DFT results

Sc$_{4}$YB$_{2}$N$_{7}$ (space group No. 8) by PBE => average volume per atom 12.1 Å3/atom
YScInN3 (space group Imm2) by PBEsol => ε$_{s}$ 52.9
monoclinic Nb$_{6}$C$_{5}$ (space group No. 12) by LDA => calculated band-gap energy 0.00 eV; vs lab value: Nb6C5 (phase not stated): band gap 0 eV (a metal, no gap)
InGa$_{2}$PBi$_{2}$ (space group No. 119) by LDA => near-Fermi-level density of states (DOS, window half-width ≈ 0.2 eV) 0.167 states/eV per atom
ReSSe (space group No. 187) by PBE+D3(BJ) => formation energy per atom -0.25 eV per atom
WMoS$_{2}$Se$_{2}$ (space group No. 8) by rVV10 => orientationally averaged effective hole mass (harmonic average) 0.764 m0
ZrHf3C4 (space group R-3m) by PBE => average volume per atom 12.7 Å3/atom
CsAu$_{3}$PCl (space group No. 156) by r2SCAN+D3(BJ) (remark: doubtful: it relaxed to a cell whose proportions differ from the given one's by over 8%) => average electron effective mass 0.20 m0
BaLi$_{2}$ (space group No. 191), in the BaAu$_{2}$ lattice by PBE+D3 => near-Fermi-level density of states (DOS, window half-width ≈ 0.2 eV) 0.669 states/eV per atom, ⟨v$_{F}$⟩ 4.281 10⁵ m/s
molybdenum mononitride (MoN) (space group No. 189), in the TaN lattice by PW91 => calculated band-gap energy 0.00 eV; vs lab value: unstrained MoN (phase not stated): band gap 0 eV (a metal, no gap)
Nb6AlSiC4 (space group P-6m2) by PET-MAD-S 1.6 (machine-learned potential) (remark: without LO-TO splitting) => top zone-centre optical mode 580 1/cm
ZrSi2O6 (space group C222), on the lattice of GeSi2O6 by LDA => mean nearest-neighbour (NN) spacing 1.615 Å, mean Zr-site bond distance (CN = 4) 1.920 Å
InAl$_{2}$N$_{3}$ (space group No. 156), under biaxial strain of -4.5% in the (0001) plane, other dimensions fixed by PBEsol (remark: doubtful) => mean electronic dielectric constant ε$_{∞}$ 5.607
zinc-blende BeS (space group F-43m) by PBE0@PBE => calculated band-gap energy 4.80 eV; vs lab value: band gap 5.5 eV
HfZr$_{3}$O$_{8}$ (space group No. 115) by PBE0@PBE => calculated band-gap energy 6.86 eV
NbTi3Si4 (space group Pmmm) by PET-OMat-S (machine-learned potential) => lowest zone-centre optic mode frequency (negative when imaginary) -28.16 1/cm